DFT results

1. Eu3Ag2In9 [Immm]: r2SCAN meta-GGA occupation n_5d per Eu atom 1.6, europium 5d band centre (filled states only, Fermi level at zero) -2.82 eV, occupation n_4f per Eu atom 6.9, europium 4f band centre (filled states only, Fermi level at zero) -0.41 eV, occupation n_4d per Ag atom 9.8, silver 4d band centre (filled states only, Fermi level at zero) -5.23 eV
2. La2Pd15Ag2 [R-3m]: r2SCAN meta-GGA occupation n_5d per La atom 1.8, lanthanum 5d band centre (filled states only, Fermi level at zero) -2.69 eV, occupation n_4f per La atom 0.2, lanthanum 4f band centre (filled states only, Fermi level at zero) -1.99 eV, occupation n_4d per Pd atom 9.3, palladium 4d band centre (filled states only, Fermi level at zero) -2.52 eV
3. La2Ir2Zn3 [C2/m]: r2SCAN meta-GGA occupation n_5d per La atom 2.5, lanthanum 5d band centre (filled states only, Fermi level at zero) -2.62 eV, occupation n_4f per La atom 0.2, lanthanum 4f band centre (filled states only, Fermi level at zero) -1.85 eV, occupation n_5d per Ir atom 8.3, iridium 5d band centre (filled states only, Fermi level at zero) -2.49 eV
4. Am4OBr6 [P63mc]: r²SCAN+rVV10 occupation n_4p per Br atom 5.2, mean energy of the filled bromine 4p states measured from the valence band edge -5.27 eV
5. Tl2GeTe3O12 [R-3m]: r2SCAN meta-GGA occupation n_2p per O atom 5.0, mean energy of the filled oxygen 2p states measured from the valence band edge -2.54 eV
6. BaIr3Ge2 [P6/mmm]: r2SCAN meta-GGA occupation n_5p per Ba atom 6.0, barium 5p band centre (filled states only, Fermi level at zero) -12.91 eV, occupation n_5d per Ir atom 8.2, iridium 5d band centre (filled states only, Fermi level at zero) -2.68 eV, occupation n_4s per Ge atom 1.4, germanium 4s band centre (filled states only, Fermi level at zero) -9.78 eV
7. C15H10F6S2 [P-1]: r²SCAN+rVV10 occupation n_2p per F atom 5.2, mean energy of the filled fluorine 2p states measured from the valence band edge -6.36 eV
8. SrLaVO4 [Cc]: r²SCAN+U occupation n_5d per La atom 1.2, mean energy of the filled lanthanum 5d states measured from the valence band edge -4.30 eV, occupation n_4f per La atom 0.2, mean energy of the filled lanthanum 4f states measured from the valence band edge -3.42 eV, occupation n_3d per V atom 3.1, mean energy of the filled vanadium 3d states measured from the valence band edge -2.59 eV